Simulation summary

In the lab, AlPO4 (berlinite, P3121) shows a density of 2.62 g/cm³ (calculated from X-ray cell). DFT-r2SCAN gives AlPO4 (Cmcm) a density of 3.50 g/cm³, an energy above competing phases of 55 meV/atom and a cohesive energy of 5.86 eV/atom.
r2SCAN+rVV10 predicts that AuPb$_{2}$ (P6$_{3}$mc) has a density of 12.61 g/cm³, an energy above competing phases of 65 meV/atom, a cohesive energy of 3.35 eV/atom and a states at Fermi level of 0.45 per eV per atom.
DFT-r2SCAN gives AgSb$_{3}$P$_{12}$ (Pnma) a density of 3.61 g/cm³, an energy above competing phases of 47 meV/atom and a cohesive energy of 3.18 eV/atom.
DFT-r2SCAN predicts that LaFeH$_{7}$ (R3m) has a density of 4.83 g/cm³ and a cohesive energy of 3.11 eV/atom.
DFT-r2SCAN gives LaEuPd$_{6}$ (P4/mmm) a density of 10.58 g/cm³, an energy above competing phases of 17 meV/atom, a cohesive energy of 4.54 eV/atom and a states at Fermi level of 0.77 per eV per atom.
Experiment gives BaSi2 (orthorhombic BaSi2 type, Pnma) a density of 3.68 g/cm³. DFT-PBE gives SrSi2-type barium disilicide a density of 4.18 g/cm³, an energy above competing phases of 7 meV/atom, a cohesive energy of 4.04 eV/atom and a states at Fermi level of 0.05 per eV per atom.
DFT-r2SCAN gives Rb2Cu7Te2S4 (Cmm2) a density of 5.39 g/cm³, an energy above competing phases of 15 meV/atom, a cohesive energy of 3.50 eV/atom and a states at Fermi level of 0.38 per eV per atom.
DFT-PBE predicts that La$_{3}$Ga (Pm$\bar{3}$m) has a density of 6.68 g/cm³, an energy above competing phases of 53 meV/atom, a cohesive energy of 4.09 eV/atom and a states at Fermi level of 1.48 per eV per atom.
DFT-r2SCAN gives Sr4ScAl3O10 (Pnc2) a density of 4.49 g/cm³, an energy above competing phases of 38 meV/atom and a cohesive energy of 6.10 eV/atom.
r2SCAN+rVV10 gives YNiSb (F-43m) a density of 7.13 g/cm³, an energy above competing phases of -60 meV/atom and a cohesive energy of 5.01 eV/atom.
DFT-r2SCAN predicts that BaHfSi₃O₉ (P6̄c2, No. 188) has a density of 4.54 g/cm³, an energy above competing phases of -20 meV/atom and a cohesive energy of 6.74 eV/atom.
DFT-r2SCAN gives PbBiO(PO$_{4}$) (C2/m) a density of 7.62 g/cm³, an energy above competing phases of 15 meV/atom and a cohesive energy of 4.73 eV/atom.
DFT-PBE gives CsIrSi (P4/nmm) a density of 5.46 g/cm³, an energy above competing phases of 55 meV/atom, a cohesive energy of 4.60 eV/atom and a states at Fermi level of 0.51 per eV per atom.
DFT-PBEsol predicts that Ba2Ni3 (P-3m1) has a density of 5.61 g/cm³ and a states at Fermi level of 0.89 per eV per atom.
When NbN (Fm-3m) is measured, the density is 8.4 g/cm³ (fcc, 298 K) and the cohesive energy is 7.49 eV per atom (NaCl type). r2SCAN+rVV10 gives niobium nitride (NbN) (Fm$\bar{3}$m) a density of 8.32 g/cm³, an energy above competing phases of 223 meV/atom, a cohesive energy of 6.97 eV/atom and a states at Fermi level of 0.42 per eV per atom.
Experimentally, ThGeTe (tetragonal) has a density of 8.97 g/cm³ (powder, X-ray density). DFT-r2SCAN predicts that ThGeTe (P4/nmm) has a density of 8.67 g/cm³, a cohesive energy of 5.13 eV/atom and a states at Fermi level of 0.209 per eV per atom.